DFT results

With PBEsol ΔSCF on r2SCAN+rVV10 geometries, we obtain for a surface O atom (bonded to 2 Hf, and to Si of the adsorbate; 0.1 Å above the adsorbate-free surface's top heavy atom) beside reacted SiMe3F (split into C3H9Si (on O) and F (on Hf)) on pristine monoclinic HfO2(-111) (adsorbed at a surface density of 0.76 × 10¹⁴ per cm²) (remark: its lab check passed, but had no case like this; other products may be lower) an O 1s binding energy (referenced to the vacuum level of the adsorbate-free surface, calibrated to one measured line) of 536.39 eV and a XPS chemical shift of O 1s from the substrate component of 0.74 eV.
With r2SCAN ΔSCF on r2SCAN+rVV10 geometries, we obtain for an O atom (in C3H9O5Si; bonded to O and Si) of the adsorbed product of the step O-SiMe(OMe)2* + O3 → O-Si(OMe)2(OOOMe)* (earlier: SiMe(OMe)3 binds at O-H and loses OMe as MeOH) on (101) surface of α-cristobalite SiO2 with a single-silanol density of 4.9 nm⁻² (adsorbed at a surface density of 0.61 × 10¹⁴ per cm²) (remark: its lab check passed, but had no case like this; the product may have lower forms; less sure, as electrons probably drifted into a level that the hole pulls down) an O 1s binding energy (referenced to the vacuum level of the adsorbate-free surface, calibrated to one measured line) of 538.40 eV, a XPS chemical shift of O 1s from the substrate component of 0.42 eV and an O 1s XPS shift due to final-state effects, measured from the substrate's own peak of -0.72 eV.